Calculated properties

hydrolytic cleavage of the Ge–O bond in a Ge(OH)$_3$-OSiH$_3$ cluster representing the oxide of SiGe in water, etchant at 1 mol/L, no additional explicit waters, associative path other than the lowest found / PBE0-D3(BJ)/SMD//B3LYP-D4 (remark: this method missed its lab check) / Gibbs free energy of activation ΔG‡ at 25 °C for the greatest climb from the reactants or any previously reached minimum: 103.0 kJ/mol
CH3OH adsorbed on Rh(111) precovered with 9.9 F per nm², 1.01 nm² cell / r2SCAN+rVV10//rev-vdW-DF2 (remark: the same calculation in rev-vdW-DF2 missed its lab check on clean surfaces; the slab's lower magnetic state isn't used) / E$_{ad}$ (negative = bound): -1.75 eV / weakening of adsorption relative to the clean surface (positive if weaker): -0.93 eV
amorphous oxide of Ga and Zn in the atomic ratio 2:1, O atom (bonded to 2 Ga and 1 Zn at 1.83 to 1.95 Å) (the 3rd highest in coupling of 4 such), melt-quench model no. 6, without defects / LAK on r2SCAN geometries (remark: such values missed their lab check; a learned potential made the glass) / ¹⁷O C_Q: 4.91 MHz
monoclinic ZrO2 [P21/c], N on O's site next to Y on Zr's site, in its lowest form at each charge / DFT-r2SCAN (remark: the supercell may bias an open shell's anisotropy; not checked against measurements) / formation energy shift per percent of tensile biaxial (001) strain, q = +1, at E$_F$ = E$_V$: -161 meV/% / slope of defect formation energy vs. tensile strain, uniaxial stress along [100], charge +1, Fermi level at the valence band edge: -77 meV/%
(2×1) Si(001) with Cl termination everywhere else, band of the symmetric Si-Cl stretch of Cl bonded to Si (mixed with the Si-Si stretch of SiH bonded to two Cl and Si; one mode per cell) at the reacting site after the step SiHCl3(g) → SiHCl2* + Cl* (at the two atoms of one dimer (bare Si and bare Si)), 2.4 nm² supercell / DFT-PBEsol (remark: the product may have lower forms) / vibrational frequency in the harmonic approximation: 537 1/cm
zircon (ZrSiO$_4$), oxygen divacancy (V$_{O}$–V$_{O}$), charge -1, spin 1/2, about C2 symmetry, nucleus: Zr with 6 O at 2.23 to 2.32 Å, with the most spin / DD-PBE0 on HSE06 geometries (remark: not checked against measurements; this charge is never the stable one) / e²qQ/h (⁹¹Zr): -21.6 MHz
activated complex in the gas-phase protolytic reaction ReCl$_5$ + (CH$_3$)$_3$CNH$_2$ → Re((CH$_3$)$_3$CNH)Cl$_4$ + HCl, triplet pathway / ωB97X-V / length of the breaking Re–Cl bond: 2.73 Å / Mayer bond order of the breaking Re–Cl bond: 0.44 / length of the breaking H–N bond: 1.49 Å / Mayer bond order of the breaking H–N bond: 0.23 / bond-forming Re···N distance: 1.98 Å / MBO of the forming Re–N bond: 0.97
zinc-blende SiGe [F-43m], interstitial H next to interstitial O, an ordered alloy, net spin 0 μB at charge +1 and 1 μB at charge 0, in a metastable form at charge +1 / HSE06 + one-dimensional multiphonon theory (remark: one charge is never the lowest (negative U); such values missed their lab check badly, and real capture can be far faster) / σ$_p$ (direct multiphonon, 300 K, q = 0): 7e-14 cm² / σ$_p$ (direct multiphonon, 150 K, q = 0): 1.3e-13 cm² / σ$_p$ (direct multiphonon, 450 K, q = 0): 4.7e-14 cm² / nonradiative hole capture coefficient at room temperature, direct multiphonon emission, for a centre initially in charge state 0: 1.2e-06 cm³/s / E$_a$ of the hole-capture cross-section σ$_p$(T) around 300 K (initial charge state q = 0): -0.03 eV
perovskite SrTiO$_3$:Ca,Hf (1 Ca_Sr + 1 Hf_Ti per 8 f.u.), one SQS supercell relaxed to zero stress, P1 symmetry, a$_{pc}$ ≤ b$_{pc}$ ≤ c$_{pc}$, monodomain, fixed-strain response at T = 0 K / DFT (LDA) (remark: the same calculation in r2SCAN+rVV10 missed its lab check; the perovskite cell's tilts and polarity may come from its cation order; a very soft mode makes the permittivity uncertain along one axis; functionals disagree over twofold along one direction; the cell is polar, so this may be a frozen ferroelectric's response; omits the quantum motion that keeps real SrTiO3 non-polar) / isotropic average of the static dielectric tensor: 342 / ε$_a$(0): 189 / static ε$_r$ along b: 101 / static permittivity ε$_c$: 740
Ar-doped Cu(111)/bcc Ta(110) coincidence interface, replacing copper 3.1 Å away from the interface, one solute atom every 0.78 nm², tantalum strained 3.1% and -2.7% to fit a 14:10 ratio of surface cells at 10.2° rotation / DFT-r2SCAN (remark: not checked against measurements; an idealized interface, with no sites tried inside the Ta) / impurity segregation energy with respect to the substitutional position in bulk Cu (negative = attractive): -0.53 eV
AlN in the flat-layer P6_3/mmc-type hexagonal structure (planarity imposed), cation sites 6.25% occupied by Si and 2.08% vacant for charge neutrality, epitaxially strained to the (0001) plane of the wurtzite phase at +3% biaxial strain, single Al$_{44}$Si$_3$N$_{48}$ SQS / HSE06 on r2SCAN+rVV10 geometries (remark: not checked against measurements) / valence-band edge referenced to that of the wurtzite film, with anion-site alignment: 0.10 eV / energy of the lowest unoccupied state measured from the wurtzite film's, with the anions as the common reference: 0.84 eV
cluster of 3 Au atoms on a single layer of 1T-PtSe$_2$, most stable flat-lying geometry / r2SCAN+rVV10 / r$_{min}$(Au-Au) within the cluster: 2.65 Å / shortest distance to a surface Se atom: 2.47 Å / cluster net charge from Bader analysis: -0.01 e / net spin magnetization of the cluster by Hirshfeld partitioning: 0.0 μB / cluster/support interaction energy with the isolated cluster kept at its adsorbed geometry (positive for attraction): 2.32 eV
the gas-phase reaction Pb(NMe2)3 → Pb(NMe2)2 + NMe2 / CCSD(T)//PBE0-D3(BJ) (remark: not checked against measurements; the program warned about an electronic state) / bond dissociation enthalpy (BDE) at 298 K: 61.8 kJ/mol
Ni$_3$Si (trinickel silicide) [Pm$\bar{3}$m], Al interstitial (Al$_{i}$) / optB86b-vdW on r2SCAN geometries (remark: not checked against measurements; a lower, disordered structure isn't counted; it pushes an atom of Ni off its site) / heat of solution of Al from bulk aluminum: 2.64 eV
AlN(10$\bar{1}$0) with 1 ML NH$_2$ atop surface Al and 1 ML H atop surface N (one per site), band of the symmetric N-H stretch of NH2 bonded to Hf (2 modes per cell) at the reacting site before the step N-H* + N-Hf(NH2)3* → (N)2Hf(NH2)2* + NH3 (earlier: HfCl4 binds at N-H and loses Cl as HCl, then NH3 replaces the grafted group's Cl with NH2, releasing HCl (three times)), 0.9 nm² supercell / rev-vdW-DF2 (remark: not checked against measurements) / absolute IR intensity A per cell (E-field perpendicular to the surface): 3.1 km/mol
ordered Mg$_{0.125}$Zn$_{0.875}$Se [F$\bar{4}$3m], Sb at the Se position (Sb$_{Se}$), site 16e of an ordered alloy, 4 Zn neighbours, ⟨d⟩ = 2.47 Å / DFT-HSE06 (remark: a charge may not be stable; not checked against measurements) / most positive stable charge state: 2 e